Computed values

| Compound | Symmetry | Functional | Result | observed |
|---|---|---|---|---|
| tetragonal TlTe<sub>4</sub> | I4/mmm, No. 139 | r²SCAN+rVV10 | average volume per atom 36 Å3/atom | - |
| BaPtSb2 | Cmcm | r²SCAN+rVV10 | average volume per atom 28 Å3/atom | - |
| DyPt2Ga2 | P4/nmm | r2SCAN | crystal density 12.63 g/cm³; energy above the lowest-energy combination of other phases 1 meV per atom; D(E<sub>F</sub>) 0.49 per eV per atom | - |
| orthorhombic TeO<sub>2</sub> | P2<sub>1</sub>2<sub>1</sub>2<sub>1</sub>, No. 19 | r²SCAN+rVV10 | crystal density 6.08 g/cm³; cohesive energy per atom 3.85 eV atom⁻¹ | TeO2 (P41212): cohesive energy 3.57 eV per atom (heats of formation); TeO2 (α, P41212): density 6.02 g/cm³ |
| orthorhombic BaTiOF4 | Pca2_1 | r2SCAN | magnetization M 0.0 μ_B/atom | - |
| Li2ZrP2 | P-3m1 | r2SCAN | calculated bandgap 0.0 eV | - |
| orthorhombic Na<sub>3</sub>AlAs<sub>2</sub> | Ibam, No. 72 | r²SCAN+rVV10 | average volume per atom 24 Å3/atom | - |
| hexagonal ZrPtP | P-6m2, No. 187 | r2SCAN | average volume per atom 17 Å3/atom | - |
| Li<sub>3</sub>OBr antiperovskite | - | r²SCAN+D4 | E<sub>form</sub> -1.9 eV atom⁻¹ | - |
| cubic Nb<sub>6</sub>CoGe | Pm-3, No. 200 | r2SCAN | maximum local magnetic moment 1.67 Bohr magnetons; net magnetization 0.00 T; absolute spin polarisation at the Fermi level 0.0 %; magnetic energy difference ΔE = E<sub>other</sub> − E<sub>FM</sub> (lowest-energy other order) -8 meV per magnetic atom | - |
| orthorhombic Li<sub>2</sub>CaSi<sub>3</sub> | Cmcm, No. 63 | PBEsol | crystal density 2.23 g/cm³; D(E<sub>F</sub>) 0.32 per eV per atom | - |
| trigonal Nb<sub>2</sub>In<sub>7</sub>C | P-3m1, No. 164 | r2SCAN | average volume per atom 22 Å3/atom | - |